r²SCAN run on Ag2CdSnSeS3 (Cm) finished: heat of formation = -0.4 eV atom⁻¹
GGA-PBEsol run on Y4AgHg3 (I4/mmm) finished: average volume per atom = 24 Å3/atom
r²SCAN with independent particles and HSE06's gap, at long wavelengths run on In2Se5 (C2/m) finished: IPA birefringence Δn(0) in the static limit = 0.817, n(0) (IPA) = 3.25
r²SCAN run on ilmenite-type MnGeO3 (R-3) finished: computed Kane energy at the minimum direct band gap = 0.22 eV
a photodiode's simulation (drift-diffusion, with HSE06's gap and carriers and r²SCAN+rVV10's spectrum) run on K2CeAg2S4 (C2/m) (remark: for evenly absorbed light, since the calculation absorbs none) finished: photodetector bandwidth = 0.099 GHz, saturation photocurrent per unit area = 14.0 A/cm²
r²SCAN+rVV10 run on PbPr2S4(112) slab (I-42d) finished: specific surface energy = 0.8 J/m2
phonons at Γ and the response to a field (r²SCAN+rVV10) run on ScInS3 (Fddd), temperature: 600, bands: hse06, carriers: holes, doping: 19 finished: static dielectric constant εs (AMSET input) = 21.2, effective polar phonon energy = 36 meV
perturbation theory (r²SCAN) run on Cu2CdSiSe2S2 (C2) finished: high-frequency dielectric constant ε∞ used in the AMSET calculation = 7.6
HSE06, on the structure from r²SCAN run on K4MnO4 (P-1) finished: optical dielectric constant = 2.80
Boltzmann equation in r²SCAN+rVV10 run on Ga2GeSe (I-42d) finished: ratio of maximum to minimum directional lattice thermal conductivity at 300 K from the Boltzmann transport equation with the r2SCAN functional = 1.06, lattice thermal conductivity along the least conductive direction at 300 K (BTE, r2SCAN) = 10.25 W/mK, average frequency-normalised phonon broadening at 300 K from r2SCAN including dispersion interactions = 1.1 %, average lattice thermal conductivity at 300 K from the Boltzmann transport equation with r2SCAN = 10.63 W/mK
r²SCAN run on Ba5SbI4 (I4/m) finished: G-modulus = 12 GPa, Young modulus = 31 GPa
GW (G0W0 from r²SCAN) run on Ga2Se5 (C2/m), start: r²SCAN finished: computed Eg = 2.0 eV
r²SCAN run on Ca3AlAs3 (Pnma) finished: G-modulus = 33 GPa, Young modulus = 81 GPa
r²SCAN+rVV10 run on Cu2ZnSiTeSe3 (Cm) finished: bulk modulus B = 70 GPa
Boltzmann equation in r²SCAN, with In's mass set to 36 run on DyInO3 (P63cm), temperature: 300, mass of: In, mass: 36.0 finished: share of κ_lat due to interband phonon tunnelling at 300 K (r2SCAN, Boltzmann equation, mass substitution on one element) = 5.18 %, relative weight of four-phonon processes in the scattering of heat-conducting phonons at 300 K after changing the mass of one atomic species (r2SCAN Boltzmann transport) = 3.7 %, phonon mean free path at 50% cumulative lattice thermal conductivity at 300 K (BTE, r2SCAN, one element's mass changed) = 127.0 nm, κL along a at 300 K (BTE, r2SCAN, one element's mass modified) = 12.04 W/mK, κL along b at 300 K (r2SCAN, phonon BTE, modified mass for one element) = 12.04 W/mK, lattice thermal conductivity along the c axis at 300 K (BTE, r2SCAN, one element's mass modified) = 11.74 W/mK
Meep, on r²SCAN run on ReAl12 (Im-3) finished: extinction ratio of the wire grid at 248 nm = 25.9 dB, 248 nm transmittance as a wire-grid polarizer = 61 %